amorphous Si28B24N54C8H10 cell representing SiBCN with 8 at.% H, reaction B-C + CH3OH → B-OCH3 + H-C of one molecule with one B-C bond, typical-bond average, N = 3 by r²SCAN on r²SCAN+rVV10 geometries (remark: the same calculation in r2SCAN+rVV10 missed its lab check on reaction energies; the glass is a bond-switching model; this glass's gap and easiest reactions may be those of defects; many such bonds gave no path) -> ΔE_rxn (vs. free molecule + empty glass, negative = favourable) 1.08 eV
amorphous Y2Si2O7, reaction Si-O + HF → Si-F + H-O of one molecule with one Si-O bond, at one 1.57 Å bond picked for a low transition state, with the attacked Si bonded to 4 O, and the leaving O to 1 Si and 2 Y at angles of 125° and 140° to the bond by PBE0-D3(BJ) on r²SCAN+rVV10 geometries (remark: the same calculation in r2SCAN+rVV10 missed its lab check on reaction energies; a learned potential made the glass; other bonds change too; the search is unsure in glasses with a metal; the attacked bond doesn't fully break) -> ΔE_rxn (vs. free molecule + empty glass, negative = favourable) -0.41 eV